Relaxed structures from a DFT study of the etch step *Ga + *NH + HF(g) + NH3(g) → *Ga-F + *NH-H + NH3(g) (HF splitting its H-F bond over Ga and NH, with NH3 as the proton's relay) on GaN(10-10), with one F on each top Ga and one H on each top N

They can include metastable forms, forms that only their symmetry keeps from distorting, and reference structures, such as a clean host or a free molecule. Many lattices were held, and may come from another functional. Learned potentials proposed many of the starting structures, and made any amorphous part.

A slab (13 F, 48 Ga, 16 H and 49 N atoms), relaxed in r2SCAN+rVV10 with the first 60 atoms held:
126
Lattice="10.8451 0 0 -4.9375 9.0948 0 0 0 30" pbc="T T F"
F 1.775 0.061 6
F 4.566 1.577 6
F 7.358 3.093 6
F -0.695 4.609 6
F 2.098 6.124 6
F 4.889 7.641 6
H 8.356 1.256 6.646
H 0.303 2.772 6.646
H 3.095 4.287 6.646
H 5.887 5.803 6.646
H -2.166 7.319 6.646
H 0.626 8.835 6.646
Ga 1.409 0.735 7.594
N 8.537 0.923 7.599
Ga 4.201 2.25 7.594
N 0.484 2.439 7.599
Ga 6.993 3.766 7.594
N 3.276 3.954 7.599
Ga -1.06 5.282 7.594
N 6.068 5.47 7.599
Ga 1.732 6.798 7.594
N -1.985 6.986 7.599
Ga 4.524 8.314 7.594
N 0.807 8.502 7.599
Ga 6.811 0.772 8.478
N 3.098 0.953 8.52
Ga -1.242 2.288 8.478
N 5.89 2.469 8.52
Ga 1.55 3.803 8.478
N -2.163 3.984 8.52
Ga 4.343 5.319 8.478
N 0.629 5.5 8.52
Ga -3.711 6.835 8.478
N 3.421 7.016 8.52
Ga -0.918 8.351 8.478
N -4.632 8.532 8.52
Ga 0 0 10.345
N 7.122 0.199 10.312
Ga 2.792 1.516 10.345
N -0.931 1.714 10.311
Ga 5.585 3.031 10.345
N 1.862 3.23 10.311
Ga -2.469 4.547 10.345
N 4.654 4.746 10.312
Ga 0.324 6.063 10.345
N -3.399 6.262 10.312
Ga 3.116 7.579 10.345
N -0.607 7.778 10.311
Ga 5.423 0 11.237
Ga 8.214 1.516 11.238
Ga 0.162 3.032 11.237
Ga 2.954 4.548 11.237
Ga 5.746 6.063 11.238
Ga -2.307 7.579 11.237
N 1.7 0.198 11.264
N 4.492 1.714 11.264
N 7.284 3.23 11.265
N -0.769 4.745 11.264
N 2.024 6.261 11.264
N 4.816 7.777 11.264
Ga 1.398 0.753 13.095
N 8.516 0.951 13.074
Ga 4.19 2.285 13.093
N 0.469 2.471 13.071
Ga 6.981 3.791 13.095
N 3.261 3.999 13.075
Ga -1.074 5.308 13.097
N 6.052 5.504 13.072
Ga 1.712 6.829 13.096
N -2.007 7.018 13.077
Ga 4.513 8.332 13.097
N 0.778 8.539 13.08
Ga 6.813 0.762 13.993
N 3.101 0.961 14.007
Ga -1.231 2.268 13.988
N 5.888 2.481 14.026
Ga 1.554 3.807 13.983
N -2.158 3.98 14.016
Ga 4.359 5.318 14.013
N 0.619 5.519 14.034
Ga 7.144 6.805 14.018
N 3.409 7.023 14.02
Ga -0.926 8.332 14.013
N 6.216 8.524 14.019
N 7.111 0.184 15.83
Ga 2.785 1.561 15.817
N 9.92 1.696 15.819
N 1.863 3.25 15.806
Ga 8.376 4.543 15.846
N 4.67 4.804 15.845
N 7.461 6.225 15.837
Ga 5.906 9.089 15.847
Ga 5.583 3.112 15.85
Ga 0.289 6.092 15.87
Ga 3.107 7.579 15.851
N -0.65 7.785 15.863
Ga 5.401 0.021 16.69
N 1.739 0.216 16.701
Ga 8.228 1.482 16.74
N 4.502 1.736 16.703
Ga 0.189 2.993 16.73
N 7.317 3.178 16.724
Ga 2.984 4.538 16.736
N -0.743 4.687 16.736
N 4.803 7.755 16.736
N 2.021 6.238 16.756
Ga 5.836 6.102 16.937
Ga -2.397 7.529 16.88
H 1.467 0.562 17.627
H 4.324 2.084 17.65
H 7.098 3.525 17.666
H -0.913 5.018 17.689
H 1.869 6.539 17.722
H 4.642 8.145 17.672
F -3.861 7.27 18.232
F 5.865 4.915 18.31
F -1.382 6.92 18.347
F 8.562 0.83 18.373
F 0.536 2.306 18.355
F 3.155 3.809 18.367
F 0.745 8.829 18.485
H -1.679 7.974 19.516
H -0.458 9.057 19.523
H 2.883 0.527 19.792
N -1.388 8.875 19.984
H -1.288 8.76 20.988

A slab (13 F, 48 Ga, 16 H and 49 N atoms), relaxed in r2SCAN+rVV10 with the first 60 atoms held:
126
Lattice="10.8451 0 0 -4.9375 9.0948 0 0 0 30" pbc="T T F"
F 1.775 0.061 6
F 4.566 1.577 6
F 7.358 3.093 6
F -0.695 4.609 6
F 2.098 6.124 6
F 4.889 7.641 6
H 8.356 1.256 6.646
H 0.303 2.772 6.646
H 3.095 4.287 6.646
H 5.887 5.803 6.646
H -2.166 7.319 6.646
H 0.626 8.835 6.646
Ga 1.409 0.735 7.594
N 8.537 0.923 7.599
Ga 4.201 2.25 7.594
N 0.484 2.439 7.599
Ga 6.993 3.766 7.594
N 3.276 3.954 7.599
Ga -1.06 5.282 7.594
N 6.068 5.47 7.599
Ga 1.732 6.798 7.594
N -1.985 6.986 7.599
Ga 4.524 8.314 7.594
N 0.807 8.502 7.599
Ga 6.811 0.772 8.478
N 3.098 0.953 8.52
Ga -1.242 2.288 8.478
N 5.89 2.469 8.52
Ga 1.55 3.803 8.478
N -2.163 3.984 8.52
Ga 4.343 5.319 8.478
N 0.629 5.5 8.52
Ga -3.711 6.835 8.478
N 3.421 7.016 8.52
Ga -0.918 8.351 8.478
N -4.632 8.532 8.52
Ga 0 0 10.345
N 7.122 0.199 10.312
Ga 2.792 1.516 10.345
N -0.931 1.714 10.311
Ga 5.585 3.031 10.345
N 1.862 3.23 10.311
Ga -2.469 4.547 10.345
N 4.654 4.746 10.312
Ga 0.324 6.063 10.345
N -3.399 6.262 10.312
Ga 3.116 7.579 10.345
N -0.607 7.778 10.311
Ga 5.423 0 11.237
Ga 8.214 1.516 11.238
Ga 0.162 3.032 11.237
Ga 2.954 4.548 11.237
Ga 5.746 6.063 11.238
Ga -2.307 7.579 11.237
N 1.7 0.198 11.264
N 4.492 1.714 11.264
N 7.284 3.23 11.265
N -0.769 4.745 11.264
N 2.024 6.261 11.264
N 4.816 7.777 11.264
Ga 1.399 0.751 13.102
N 8.512 0.939 13.057
Ga 4.189 2.269 13.103
N 0.471 2.47 13.066
Ga 6.96 3.801 13.086
N 3.275 3.991 13.065
Ga -1.076 5.315 13.088
N 6.063 5.527 13.089
Ga 1.718 6.839 13.088
N -2.003 7.025 13.087
Ga 4.518 8.325 13.095
N 0.758 8.536 13.098
Ga 9.591 2.28 13.945
Ga 6.813 0.762 13.986
N 3.095 0.943 14.048
N 5.886 2.478 14.027
Ga 1.569 3.808 13.963
N 8.668 3.986 13.974
Ga 4.363 5.316 14.01
N 0.633 5.52 13.997
N 3.413 7.021 14.017
N -4.625 8.526 14.033
Ga -3.671 6.818 14.07
Ga -0.938 8.312 14.069
Ga 10.754 0.028 15.819
N 7.125 0.189 15.806
N 9.866 1.725 15.762
N 1.892 3.25 15.776
Ga 8.365 4.531 15.804
N 4.685 4.793 15.836
Ga 0.333 6.07 15.829
Ga 2.81 1.564 15.852
Ga 5.581 3.091 15.858
N -3.314 6.262 15.902
Ga 3.106 7.578 15.852
N -0.651 7.755 15.955
Ga 0.167 3.027 16.608
N -0.731 4.673 16.586
Ga 8.215 1.5 16.737
N 4.525 1.693 16.742
N 7.307 3.192 16.73
Ga 2.999 4.535 16.74
N 2.039 6.222 16.745
N 4.807 7.749 16.728
Ga 0.516 9.085 16.729
N 1.469 0.562 16.854
Ga 5.851 6.104 16.886
Ga -2.104 7.208 17.242
H -3.347 8.862 17.482
H 1.125 1.239 17.571
H -0.887 4.932 17.575
H 4.348 2.071 17.68
H 7.109 3.561 17.669
H 1.857 6.558 17.696
H 4.641 8.128 17.667
F -3.798 7.395 18.189
F 8.652 0.822 18.326
F 0.416 2.533 18.326
F 3.225 3.718 18.317
F 5.896 5.018 18.319
F 1.03 8.506 18.366
F -1.496 6.061 18.532
H 3.089 0.462 18.946
N -1.609 8.57 18.885
H -0.616 8.469 19.111
H -2.148 8.086 19.6

A slab (13 F, 48 Ga, 16 H and 49 N atoms), relaxed in r2SCAN+rVV10 with the first 60 atoms held:
126
Lattice="10.8451 0 0 -4.9375 9.0948 0 0 0 30" pbc="T T F"
F 1.775 0.061 6
F 4.566 1.577 6
F 7.358 3.093 6
F -0.695 4.609 6
F 2.098 6.124 6
F 4.889 7.641 6
H 8.356 1.256 6.646
H 0.303 2.772 6.646
H 3.095 4.287 6.646
H 5.887 5.803 6.646
H -2.166 7.319 6.646
H 0.626 8.835 6.646
Ga 1.409 0.735 7.594
N 8.537 0.923 7.599
Ga 4.201 2.25 7.594
N 0.484 2.439 7.599
Ga 6.993 3.766 7.594
N 3.276 3.954 7.599
Ga -1.06 5.282 7.594
N 6.068 5.47 7.599
Ga 1.732 6.798 7.594
N -1.985 6.986 7.599
Ga 4.524 8.314 7.594
N 0.807 8.502 7.599
Ga 6.811 0.772 8.478
N 3.098 0.953 8.52
Ga -1.242 2.288 8.478
N 5.89 2.469 8.52
Ga 1.55 3.803 8.478
N -2.163 3.984 8.52
Ga 4.343 5.319 8.478
N 0.629 5.5 8.52
Ga -3.711 6.835 8.478
N 3.421 7.016 8.52
Ga -0.918 8.351 8.478
N -4.632 8.532 8.52
Ga 0 0 10.345
N 7.122 0.199 10.312
Ga 2.792 1.516 10.345
N -0.931 1.714 10.311
Ga 5.585 3.031 10.345
N 1.862 3.23 10.311
Ga -2.469 4.547 10.345
N 4.654 4.746 10.312
Ga 0.324 6.063 10.345
N -3.399 6.262 10.312
Ga 3.116 7.579 10.345
N -0.607 7.778 10.311
Ga 5.423 0 11.237
Ga 8.214 1.516 11.238
Ga 0.162 3.032 11.237
Ga 2.954 4.548 11.237
Ga 5.746 6.063 11.238
Ga -2.307 7.579 11.237
N 1.7 0.198 11.264
N 4.492 1.714 11.264
N 7.284 3.23 11.265
N -0.769 4.745 11.264
N 2.024 6.261 11.264
N 4.816 7.777 11.264
Ga 1.395 0.761 13.095
N 8.522 0.96 13.079
Ga 4.181 2.28 13.094
N 0.46 2.471 13.079
Ga 6.981 3.786 13.099
N 3.246 3.99 13.076
Ga -1.071 5.303 13.098
N 6.047 5.502 13.072
Ga 1.718 6.83 13.093
N -2 7.02 13.071
Ga 4.509 8.34 13.095
N 0.793 8.545 13.076
Ga 6.826 0.768 14.011
N 3.09 0.965 14.024
Ga -1.231 2.268 14.022
N 5.879 2.473 14.015
Ga 1.545 3.789 14.012
N -2.161 3.981 14.023
Ga 4.34 5.312 13.988
N 0.631 5.512 14.015
Ga -3.702 6.82 13.987
N 3.414 7.029 14.024
Ga -0.912 8.348 13.988
N -4.633 8.534 14.017
Ga -0.005 0.008 15.846
Ga 5.55 3.047 15.838
N 4.636 4.745 15.815
Ga 0.328 6.1 15.838
N -3.391 6.247 15.813
N -0.599 7.791 15.815
N 7.138 0.234 15.85
Ga 2.758 1.546 15.855
N -0.924 1.702 15.866
N 1.822 3.236 15.85
Ga -2.469 4.547 15.854
Ga 3.108 7.624 15.855
Ga 5.435 0.001 16.739
N 1.724 0.143 16.716
N 4.484 1.695 16.737
N 7.251 3.206 16.71
Ga 2.945 4.538 16.74
N -0.731 4.76 16.71
Ga 5.762 6.025 16.728
N 2.043 6.258 16.737
Ga -2.285 7.544 16.729
N 4.848 7.726 16.715
Ga 8.257 1.545 16.861
Ga 0.115 3.012 16.86
H 1.563 0.497 17.663
H 4.311 2.038 17.688
H 7.104 3.576 17.655
H -0.961 5.085 17.655
H 1.849 6.59 17.688
H 4.639 8.054 17.663
F 8.464 0.467 18.343
F 0.905 2.251 18.343
F -1.583 2.916 18.317
F 3.337 3.955 18.384
F 6.12 5.409 18.368
F -1.964 6.909 18.369
F 0.772 8.448 18.383
H -1.257 2.315 19.506
H 9.476 0.757 20.084
H 0.111 1.558 20.075
N -0.885 1.633 20.289
H -1.046 1.941 21.24

A slab (13 F, 48 Ga, 16 H and 49 N atoms), relaxed in r2SCAN+rVV10 with the first 60 atoms held:
126
Lattice="10.8451 0 0 -4.9375 9.0948 0 0 0 30" pbc="T T F"
F 1.775 0.061 6
F 4.566 1.577 6
F 7.358 3.093 6
F -0.695 4.609 6
F 2.098 6.124 6
F 4.889 7.641 6
H 8.356 1.256 6.646
H 0.303 2.772 6.646
H 3.095 4.287 6.646
H 5.887 5.803 6.646
H -2.166 7.319 6.646
H 0.626 8.835 6.646
Ga 1.409 0.735 7.594
N 8.537 0.923 7.599
Ga 4.201 2.25 7.594
N 0.484 2.439 7.599
Ga 6.993 3.766 7.594
N 3.276 3.954 7.599
Ga -1.06 5.282 7.594
N 6.068 5.47 7.599
Ga 1.732 6.798 7.594
N -1.985 6.986 7.599
Ga 4.524 8.314 7.594
N 0.807 8.502 7.599
Ga 6.811 0.772 8.478
N 3.098 0.953 8.52
Ga -1.242 2.288 8.478
N 5.89 2.469 8.52
Ga 1.55 3.803 8.478
N -2.163 3.984 8.52
Ga 4.343 5.319 8.478
N 0.629 5.5 8.52
Ga -3.711 6.835 8.478
N 3.421 7.016 8.52
Ga -0.918 8.351 8.478
N -4.632 8.532 8.52
Ga 0 0 10.345
N 7.122 0.199 10.312
Ga 2.792 1.516 10.345
N -0.931 1.714 10.311
Ga 5.585 3.031 10.345
N 1.862 3.23 10.311
Ga -2.469 4.547 10.345
N 4.654 4.746 10.312
Ga 0.324 6.063 10.345
N -3.399 6.262 10.312
Ga 3.116 7.579 10.345
N -0.607 7.778 10.311
Ga 5.423 0 11.237
Ga 8.214 1.516 11.238
Ga 0.162 3.032 11.237
Ga 2.954 4.548 11.237
Ga 5.746 6.063 11.238
Ga -2.307 7.579 11.237
N 1.7 0.198 11.264
N 4.492 1.714 11.264
N 7.284 3.23 11.265
N -0.769 4.745 11.264
N 2.024 6.261 11.264
N 4.816 7.777 11.264
Ga 1.397 0.752 13.095
N 8.512 0.958 13.074
Ga 4.192 2.272 13.097
N 0.467 2.469 13.074
Ga 6.985 3.796 13.093
N 3.26 3.987 13.074
Ga -1.072 5.307 13.098
N 6.054 5.51 13.074
Ga 1.717 6.824 13.098
N -1.997 7.022 13.078
Ga 4.501 8.338 13.092
N 0.785 8.533 13.078
Ga 6.812 0.752 14.012
N 3.102 0.946 14.019
Ga 9.603 2.281 13.987
N 5.897 2.476 14.006
Ga 1.563 3.783 13.991
N -2.166 3.997 14.03
Ga 4.351 5.318 13.988
N 0.632 5.496 14.025
Ga -3.695 6.829 14.011
N 3.412 7.026 14.03
Ga -0.902 8.322 14.029
N 6.202 8.533 14.005
Ga 10.812 0 15.824
N 7.088 0.208 15.844
Ga 2.801 1.503 15.843
N 9.909 1.709 15.813
Ga 5.605 3.06 15.824
N 1.874 3.208 15.832
N 4.664 4.748 15.815
N -3.387 6.298 15.842
Ga -2.475 4.601 15.864
Ga 0.322 6.068 15.856
Ga 3.077 7.613 15.865
N -0.593 7.758 15.868
N 1.672 0.163 16.698
Ga 8.209 1.497 16.741
N 4.539 1.719 16.699
Ga 0.166 2.998 16.712
N 7.309 3.221 16.738
Ga 2.982 4.523 16.715
N -0.735 4.694 16.733
Ga 5.77 6.058 16.742
N 2.051 6.204 16.735
N 4.812 7.751 16.736
Ga -2.239 7.596 16.907
Ga 0.439 9.05 16.909
H 1.474 0.514 17.634
H 4.349 2.079 17.634
H 7.117 3.554 17.689
H -0.951 5.034 17.678
H 1.882 6.571 17.679
H 4.637 8.095 17.687
F -2.186 6.463 18.317
F 1.355 8.384 18.319
F -1.201 8.872 18.308
F 8.716 0.976 18.375
F 0.548 2.392 18.395
F 3.278 3.862 18.392
F 5.925 5.351 18.378
H 3.148 0.845 19.268
H 1.724 1.791 19.485
H 3.157 2.544 19.542
N 2.702 1.653 19.803
H 2.748 1.489 20.802

A slab (13 F, 48 Ga, 16 H and 49 N atoms), relaxed in r2SCAN+rVV10 with the first 60 atoms held:
126
Lattice="10.8451 0 0 -4.9375 9.0948 0 0 0 30" pbc="T T F"
F 1.775 0.061 6
F 4.566 1.577 6
F 7.358 3.093 6
F -0.695 4.609 6
F 2.098 6.124 6
F 4.889 7.641 6
H 8.356 1.256 6.646
H 0.303 2.772 6.646
H 3.095 4.287 6.646
H 5.887 5.803 6.646
H -2.166 7.319 6.646
H 0.626 8.835 6.646
Ga 1.409 0.735 7.594
N 8.537 0.923 7.599
Ga 4.201 2.25 7.594
N 0.484 2.439 7.599
Ga 6.993 3.766 7.594
N 3.276 3.954 7.599
Ga -1.06 5.282 7.594
N 6.068 5.47 7.599
Ga 1.732 6.798 7.594
N -1.985 6.986 7.599
Ga 4.524 8.314 7.594
N 0.807 8.502 7.599
Ga 6.811 0.772 8.478
N 3.098 0.953 8.52
Ga -1.242 2.288 8.478
N 5.89 2.469 8.52
Ga 1.55 3.803 8.478
N -2.163 3.984 8.52
Ga 4.343 5.319 8.478
N 0.629 5.5 8.52
Ga -3.711 6.835 8.478
N 3.421 7.016 8.52
Ga -0.918 8.351 8.478
N -4.632 8.532 8.52
Ga 0 0 10.345
N 7.122 0.199 10.312
Ga 2.792 1.516 10.345
N -0.931 1.714 10.311
Ga 5.585 3.031 10.345
N 1.862 3.23 10.311
Ga -2.469 4.547 10.345
N 4.654 4.746 10.312
Ga 0.324 6.063 10.345
N -3.399 6.262 10.312
Ga 3.116 7.579 10.345
N -0.607 7.778 10.311
Ga 5.423 0 11.237
Ga 8.214 1.516 11.238
Ga 0.162 3.032 11.237
Ga 2.954 4.548 11.237
Ga 5.746 6.063 11.238
Ga -2.307 7.579 11.237
N 1.7 0.198 11.264
N 4.492 1.714 11.264
N 7.284 3.23 11.265
N -0.769 4.745 11.264
N 2.024 6.261 11.264
N 4.816 7.777 11.264
Ga 1.398 0.754 13.099
N 8.517 0.953 13.071
Ga 4.185 2.281 13.094
N 0.469 2.472 13.07
Ga 6.978 3.792 13.095
N 3.262 3.998 13.075
Ga -1.072 5.309 13.094
N 6.054 5.508 13.079
Ga 1.714 6.828 13.094
N -2.008 7.019 13.079
Ga 4.514 8.333 13.099
N 0.778 8.537 13.076
Ga 6.811 0.763 13.988
N 3.098 0.964 14.019
Ga -1.232 2.27 13.987
N 5.883 2.48 14.021
Ga 1.558 3.799 13.988
N -2.162 3.984 14.013
Ga 4.357 5.316 14.011
N 0.624 5.512 14.022
Ga -3.699 6.815 14.022
N 3.412 7.022 14.017
Ga -0.924 8.337 14.012
N -4.629 8.528 14.027
N 7.109 0.197 15.815
Ga 2.795 1.548 15.845
N -0.92 1.696 15.813
Ga 5.575 3.077 15.849
N 1.871 3.24 15.814
Ga -2.472 4.555 15.839
N 4.668 4.782 15.847
Ga 0.292 6.096 15.85
Ga 3.086 7.594 15.842
N -0.644 7.786 15.85
N -3.391 6.247 15.864
Ga -4.935 9.091 15.86
N 1.737 0.205 16.727
Ga 8.232 1.48 16.726
N 4.513 1.712 16.737
Ga 0.184 3 16.725
N 7.317 3.178 16.703
Ga 2.965 4.547 16.739
N -0.743 4.692 16.704
N 2.016 6.242 16.736
N 4.787 7.752 16.723
Ga 0.479 9.087 16.74
Ga 5.792 6.085 16.866
Ga -2.349 7.55 16.867
H 7.101 3.504 17.649
H 1.509 0.529 17.673
H 4.328 2.046 17.689
H -0.899 5.048 17.65
H 1.842 6.58 17.688
H 4.638 8.12 17.668
F 5.968 4.966 18.327
F -1.527 6.793 18.336
F 6.825 7.384 18.322
F 8.575 0.898 18.38
F 0.488 2.399 18.38
F 3.225 3.904 18.386
F 0.88 8.52 18.388
H 7.197 6.693 19.48
H 7.064 5.121 20.013
H -2.286 5.902 20.033
N 7.562 5.985 20.234
H 7.399 6.276 21.191

A slab (13 F, 48 Ga, 13 H and 48 N atoms), relaxed in r2SCAN+rVV10 with the first 60 atoms held:
122
Lattice="10.8451 0 0 -4.9375 9.0948 0 0 0 30" pbc="T T F"
F 1.775 0.061 6
F 4.566 1.578 6.001
F 7.358 3.093 6.001
F -0.695 4.609 6
F 2.098 6.124 6
F 4.89 7.641 6
H 8.356 1.256 6.646
H 0.303 2.772 6.646
H 3.095 4.287 6.646
H 5.887 5.803 6.646
H -2.166 7.319 6.646
H 0.626 8.835 6.646
Ga 1.409 0.734 7.594
N 8.537 0.923 7.599
Ga 4.201 2.25 7.594
N 0.484 2.439 7.599
Ga 6.993 3.766 7.594
N 3.276 3.954 7.599
Ga -1.06 5.282 7.594
N 6.068 5.47 7.599
Ga 1.732 6.798 7.594
N -1.985 6.986 7.599
Ga 4.524 8.314 7.594
N 0.807 8.502 7.599
Ga 6.811 0.772 8.478
N 3.098 0.953 8.52
Ga -1.242 2.288 8.478
N 5.89 2.469 8.52
Ga 1.55 3.803 8.478
N -2.163 3.984 8.52
Ga 4.343 5.319 8.478
N 0.629 5.5 8.52
Ga -3.71 6.835 8.478
N 3.421 7.016 8.52
Ga -0.918 8.351 8.478
N -4.632 8.532 8.52
Ga 0 0 10.344
N 7.122 0.198 10.312
Ga 2.792 1.516 10.345
N -0.931 1.714 10.311
Ga 5.585 3.032 10.345
N 1.862 3.23 10.311
Ga -2.469 4.547 10.345
N 4.654 4.746 10.312
Ga 0.324 6.063 10.344
N -3.399 6.262 10.312
Ga 3.116 7.579 10.344
N -0.607 7.778 10.311
Ga 5.423 0 11.237
Ga 8.214 1.516 11.238
Ga 0.162 3.032 11.237
Ga 2.954 4.548 11.237
Ga 5.746 6.063 11.238
Ga -2.307 7.579 11.237
N 1.7 0.198 11.264
N 4.492 1.714 11.264
N 7.284 3.23 11.265
N -0.769 4.745 11.264
N 2.023 6.261 11.264
N 4.816 7.777 11.264
Ga 1.381 0.748 13.098
N 8.515 0.956 13.072
Ga 4.216 2.288 13.074
N 0.465 2.466 13.067
Ga 6.987 3.802 13.099
N 3.263 3.984 13.068
Ga -1.081 5.306 13.097
N 6.056 5.517 13.077
Ga 1.718 6.831 13.092
N -2.004 7.023 13.073
Ga 4.509 8.336 13.105
N 0.783 8.538 13.072
Ga 6.813 0.752 14.017
N 3.105 0.931 14.013
Ga 9.601 2.28 13.993
N 5.894 2.48 14.022
Ga 1.547 3.799 13.961
N -2.168 3.996 14.037
Ga 4.353 5.318 13.992
N 0.629 5.501 14.007
Ga -3.685 6.822 14.038
N 3.41 7.023 14.023
Ga -0.893 8.297 14.031
N -4.628 8.537 14.051
Ga 2.994 1.728 15.704
N 7.074 0.211 15.837
N 9.918 1.703 15.806
N 1.878 3.221 15.797
N 4.662 4.737 15.804
Ga 0.318 6.051 15.847
N -0.602 7.74 15.844
Ga 5.638 3.074 15.86
Ga -2.465 4.598 15.888
N -3.378 6.298 15.863
Ga 3.042 7.605 15.861
Ga 5.83 9.084 15.872
N 4.556 1.718 16.744
Ga 0.178 2.976 16.74
N -0.714 4.667 16.719
Ga 5.76 6.046 16.737
N 2.033 6.193 16.728
N 4.762 7.716 16.726
Ga 8.212 1.474 16.753
N 7.33 3.21 16.765
Ga 2.99 4.541 16.763
Ga -2.175 7.536 17.007
Ga 0.422 9.014 16.955
N -3.538 8.993 17.178
H 1.733 0.762 17.627
H 4.289 2.086 17.668
H 7.143 3.541 17.719
H -0.922 5.008 17.668
H 1.864 6.574 17.67
H 4.566 8.051 17.678
H -4.072 8.639 17.983
F -1.115 8.734 18.188
F 8.805 0.913 18.334
F 0.696 2.349 18.32
F 3.335 3.771 18.325
F -2.123 6.294 18.314
F 1.467 8.362 18.277
F 5.951 5.365 18.365

A slab (13 F, 48 Ga, 13 H and 48 N atoms), relaxed in r2SCAN+rVV10 with the first 60 atoms held:
122
Lattice="10.8451 0 0 -4.9375 9.0948 0 0 0 30" pbc="T T F"
F 1.775 0.061 6
F 4.566 1.577 6
F 7.358 3.093 6
F -0.695 4.609 6
F 2.098 6.124 6
F 4.889 7.641 6
H 8.356 1.256 6.646
H 0.303 2.772 6.646
H 3.095 4.287 6.646
H 5.887 5.803 6.646
H -2.166 7.319 6.646
H 0.626 8.835 6.646
Ga 1.409 0.735 7.594
N 8.537 0.923 7.599
Ga 4.201 2.25 7.594
N 0.484 2.439 7.599
Ga 6.993 3.766 7.594
N 3.276 3.954 7.599
Ga -1.06 5.282 7.594
N 6.068 5.47 7.599
Ga 1.732 6.798 7.594
N -1.985 6.986 7.599
Ga 4.524 8.314 7.594
N 0.807 8.502 7.599
Ga 6.811 0.772 8.478
N 3.098 0.953 8.52
Ga -1.242 2.288 8.478
N 5.89 2.469 8.52
Ga 1.55 3.803 8.478
N -2.163 3.984 8.52
Ga 4.343 5.319 8.478
N 0.629 5.5 8.52
Ga -3.711 6.835 8.478
N 3.421 7.016 8.52
Ga -0.918 8.351 8.478
N -4.632 8.532 8.52
Ga 0 0 10.345
N 7.122 0.199 10.312
Ga 2.792 1.516 10.345
N -0.931 1.714 10.311
Ga 5.585 3.031 10.345
N 1.862 3.23 10.311
Ga -2.469 4.547 10.345
N 4.654 4.746 10.312
Ga 0.324 6.063 10.345
N -3.399 6.262 10.312
Ga 3.116 7.579 10.345
N -0.607 7.778 10.311
Ga 5.423 0 11.237
Ga 8.214 1.516 11.238
Ga 0.162 3.032 11.237
Ga 2.954 4.548 11.237
Ga 5.746 6.063 11.238
Ga -2.307 7.579 11.237
N 1.7 0.198 11.264
N 4.492 1.714 11.264
N 7.284 3.23 11.265
N -0.769 4.745 11.264
N 2.024 6.261 11.264
N 4.816 7.777 11.264
Ga 1.399 0.753 13.103
N 8.512 0.934 13.058
Ga 4.189 2.271 13.102
N 0.472 2.47 13.065
Ga 6.959 3.793 13.086
N 3.273 3.992 13.064
Ga -1.073 5.314 13.09
N 6.059 5.521 13.086
Ga 1.722 6.84 13.092
N -2.003 7.023 13.082
Ga 4.521 8.325 13.104
N 0.766 8.538 13.09
Ga 9.597 2.264 13.948
Ga 6.816 0.754 13.998
N 3.092 0.955 14.043
N 5.886 2.474 14.032
Ga 1.567 3.809 13.963
N 8.673 3.972 13.967
Ga 4.357 5.311 14.005
N 0.632 5.521 14.001
Ga -3.677 6.818 14.043
N 3.418 7.021 14.034
Ga -0.934 8.328 14.044
N -4.62 8.529 14.051
N 7.115 0.182 15.817
N 9.87 1.717 15.769
N 1.882 3.27 15.778
Ga 8.347 4.474 15.792
N 4.67 4.768 15.832
Ga 0.346 6.075 15.837
Ga 10.798 0.035 15.861
Ga 2.807 1.58 15.855
Ga 5.569 3.059 15.869
N -3.351 6.205 15.865
Ga 3.117 7.591 15.876
N -0.648 7.77 15.896
Ga 0.158 3.031 16.612
N -0.762 4.686 16.598
N 4.512 1.689 16.746
N 7.295 3.167 16.743
Ga 8.215 1.476 16.752
Ga 2.976 4.544 16.752
Ga 5.802 6.052 16.811
N 2.038 6.239 16.761
N 4.848 7.738 16.753
Ga 0.495 9.077 16.772
N 1.511 0.593 16.885
Ga -2.069 7.072 17.052
H -3.205 8.911 17.531
H 1.167 1.263 17.607
H -0.846 4.944 17.593
H 4.325 2.03 17.697
H 7.114 3.546 17.682
H 1.828 6.57 17.711
H 4.68 8.094 17.703
F 8.697 0.786 18.317
F 0.405 2.593 18.332
F 3.302 3.784 18.326
F 6.083 5.169 18.332
F -3.334 7.585 18.273
F -1.01 6.472 18.384
F 0.971 8.545 18.392
